Computed values

Within r2SCAN, Ba2NdCu3O6 (P4/mmm) (remark: 4f moments left out) is found to have a largest atom-resolved magnetic moment of 0.50 μB, a magnetization of 0.00 T, an absolute spin polarisation at the Fermi level of 0.00 % and an energy gain of the FM state over the most stable alternative spin configuration of -61 meV per magnetic atom. Experimentally, it has an ordered moment of 0.76 μB (for Nd, along c, 0 K).

Sn<sub>15</sub>MoGe<sub>8</sub>Si<sub>7</sub>As (P1) was studied in r2SCAN, where its formation enthalpy equals 0.2 eV per atom.

Within r2SCAN, AgCa<sub>2</sub>IO<sub>6</sub>(021) (Pnnm) is found to have a surface energy per unit area of 0.8 J m⁻².

Within r2SCAN, PtFe<sub>2</sub>Si (F-43m) is found to have a modulus of elasticity in shear of 66 GPa and an elastic modulus (E) of 179 GPa.

Within r2SCAN, a (021)-oriented surface of trinickel boride (Ni<sub>3</sub>B) (Pnma) (spin-unpolarized) is found to have a work function Φ of 5.0 eV.

Within HSE06, iron orthosilicate (Fe<sub>2</sub>SiO<sub>4</sub>) (Pnma) is found to have a computed direct gap E<sub>g</sub>^dir of 3.21 eV, a crystallographic density D<sub>x</sub> of 4.40 g/cm^3 and a decomposition energy ΔE<sub>d</sub> (compound minus competing phases) of -30 meV atom⁻¹. As measured, Fe2SiO4 (Pnma) has a density of 4.39 g/cm³ (fayalite (olivine)).

Within r2SCAN+rVV10, mullite-type Ga<sub>4</sub>Bi<sub>2</sub>O<sub>9</sub> is found to have a magnetic moment per atom of 0.0 Bohr magnetons per atom.

Within r2SCAN, CuRuMn<sub>2</sub> (P4/mmm) is found to have a bulk modulus B<sub>0</sub> of 150 GPa.

Within HSE06, Sn<sub>5</sub>Be<sub>4</sub>Zn<sub>8</sub>Si<sub>7</sub>N<sub>24</sub> (P1) is found to have a computed direct gap E<sub>g</sub>^dir of 3.65 eV and a computed E<sub>g</sub>^SOC of 3.53 eV.

Within r2SCAN, CuY<sub>2</sub>LuO<sub>6</sub> (Cmme) is found to have a formation enthalpy of -3.0 eV per atom.

tetragonal CrLaO₄ (I4₁/a, tetragonal) was studied in r2SCAN+U, where its formation enthalpy equals -2.8 eV per atom.

MgAl2O4 (P2/c) was studied in r2SCAN, where its formation enthalpy equals -3.2 eV per atom. Experimentally, MgAl2O4 (spinel, Fd-3m) has a formation enthalpy of -552.8 kcal/mol, or -3.425 eV/atom (298 K).

Ca<sub>20</sub>Si<sub>8</sub>O<sub>42</sub>C<sub>3</sub> (P1) was studied in r2SCAN, where its crystallographic density D<sub>x</sub> equals 2.97 g/cm^3, its decomposition energy ΔE<sub>d</sub> (compound minus competing phases) equals 30 meV atom⁻¹ and its cohesive energy of the solid equals 6.14 eV per atom.

Within r2SCAN+D4, erbium dichloride (ErCl<sub>2</sub>) (P6<sub>3</sub>/mmc) is found to have a formation enthalpy of -2.4 eV per atom.

GaScS<sub>3</sub> (Pnma) was studied in r2SCAN+rVV10, where its crystallographic density D<sub>x</sub> equals 3.11 g/cm^3, its decomposition energy ΔE<sub>d</sub> (compound minus competing phases) equals 11 meV atom⁻¹ and its cohesive energy of the solid equals 4.80 eV per atom.

Within the study of a defect (r2SCAN+rVV10, against HSE06's band edges), an indium substitutional on tin in Sn<sub>3</sub>HfMg<sub>2</sub>I<sub>14</sub> (P1) is found to have a dopant formation energy at mid-gap of 0.44 eV.

Ti<sub>12</sub>Mg<sub>5</sub>LiO<sub>30</sub> (Amm2) was studied in r2SCAN, where its crystallographic density D<sub>x</sub> equals 3.60 g/cm^3, its decomposition energy ΔE<sub>d</sub> (compound minus competing phases) equals 31 meV atom⁻¹ and its cohesive energy of the solid equals 6.35 eV per atom.

Sc<sub>4</sub>SeS<sub>4</sub> (C2/m) was studied in r2SCAN, where its crystallographic density D<sub>x</sub> equals 3.52 g/cm^3, its decomposition energy ΔE<sub>d</sub> (compound minus competing phases) equals 43 meV atom⁻¹, its cohesive energy of the solid equals 5.51 eV per atom and its total density of states (TDOS) at E<sub>F</sub> equals 0.44 per eV per atom.

Ga<sub>6</sub>La<sub>4</sub>O<sub>15</sub> (Ima2) was studied in r2SCAN+rVV10, where its computed band gap E<sub>g</sub> equals 3.7 eV.

Within r2SCAN+rVV10, SnMgCa<sub>3</sub>Te<sub>5</sub> (Imm2) is found to have a formation enthalpy of -1.4 eV per atom.

Nb<sub>2</sub>Ba<sub>2</sub>O<sub>5</sub>N (Cmcm) was studied in r2SCAN, where its γ (most stable face and termination) equals 0.71 J m⁻² and its work function Φ for the most stable facet and termination equals 1.63 eV.

V<sub>7</sub>NbAlGd<sub>7</sub>O<sub>32</sub> (Cm) was studied in HSE06, where its computed band gap E<sub>g</sub> equals 3.8 eV.

AlLiGe<sub>2</sub>Se<sub>4</sub>(010) (P2<sub>1</sub>/c) (against: water) was studied in r2SCAN+rVV10, where its ionization energy (IE) calculated with a semilocal XC functional equals 5.59 eV and its semilocal EA equals 3.64 eV.

BeHgF<sub>4</sub> (P2<sub>1</sub>/c) was studied in HSE06, where its computed band gap E<sub>g</sub> equals 4.7 eV.